crystal	symmetry	theory	result
Ba$_{4}$GeC$_{3}$	C2/m, #12	a learned potential, on a structure that the potential relaxed and DFT didn't	volume by a learned potential, on a structure that it relaxed and DFT didn't 29.85 Å³ per atom; formation energy by a learned potential, on a structure that it relaxed and DFT didn't -0.279 eV per atom; energy above rivals by a learned potential, on a structure that it relaxed and DFT didn't 14 meV per atom
MgGa$_{2}$TiO$_{6}$	P$\bar{3}$m1, #164	r²SCAN	magnetic moment 0.0 μB/atom